Simulation summary

Crystal	Symmetry	Case	Method	Remark	Result
orthorhombic HfZrO4	Cmmm	substitutional erbium on the zirconium site	DD-RSH-CAM	a lower state may be missing; the carriers may be the host's own; a charge may not be stable; a further charge may be stable; this method missed its lab check	most positive thermodynamically stable charge state 1 e
alpha-quartz SiO2	-	substitutional beryllium on the silicon site	r²SCAN with HSE06 band edges	a further charge may be stable	most positive thermodynamically stable charge state 0.00 e; lower limit of the stable charge states -2 e